Computed values

Within DFT-r2SCAN, ordered Sn0.4Si0.6 [R3m] is found to have an enthalpy of formation of 0.15 eV atom⁻¹.

Within PET-MAD-S 1.6 (machine-learned potential), KF3 [R-3m] is found to have an enthalpy of formation of -1.58 eV atom⁻¹.

Pt4Pd4ZnAg [C2/m] was studied in GAM, where its enthalpy of formation equals -0.11 eV atom⁻¹.

Within DFT-PBEsol, Sc2TiPd3 [Cmmm] is found to have an enthalpy of formation of -0.75 eV atom⁻¹.

Within PET-OMAD-S (machine-learned potential), K2SCl4Br2 [I4/m] is found to have an enthalpy of formation of -1.02 eV atom⁻¹.

Within DFT (LDA), RbCsPtC2 [P3m1] is found to have an enthalpy of formation of -0.03 eV atom⁻¹.

Within DFT-PBEsol, SnGe2STe2 [P3m1] is found to have an enthalpy of formation of -0.21 eV atom⁻¹.

AgCuAl2Se4 [I-42m] was studied in DFT (LDA), where its enthalpy of formation equals -0.59 eV atom⁻¹.

Within DFT-r2SCAN, PbSiO4 [P2221] is found to have an enthalpy of formation of -1.78 eV atom⁻¹.

Within MS1, W8Al3B [P422] is found to have an enthalpy of formation of 0.16 eV atom⁻¹.

Within r2SCAN+D3(BJ)-ATM, RbIF6 [R-3] is found to have an enthalpy of formation of -2.10 eV atom⁻¹.

Within DFT (LDA), ScGe2NbO8 [I-4m2] is found to have an enthalpy of formation of -2.62 eV atom⁻¹.